First-principles data

In2Al3P3Sb2 (space group R3m), (11-20) surface, 8.3 Å film; PET-OMAD-S (machine-learned potential); surface energy 0.55 J/m²
Ga3Al4P6As (space group R3m), Pb dopant on a Ga site (next to 4 P), 1 out of 9; WC (remark: doubtful); net spin moment of the cell 0.001 μB; largest spin moment on one atom 0.000 μB
Co3CuAl2 (space group P4mm), (110) facet, slab thickness = 3.9 Å; r2SCAN+rVV10 (remark: doubtful); spin polarisation near the Fermi level -15.28 %
LaCN2F, thin (110)-oriented layer, approximately 13 Å thick, indexed in the ordered unit cell, with Cl on the outermost F sites; DFT-HSE06; calculated band gap 4.10 eV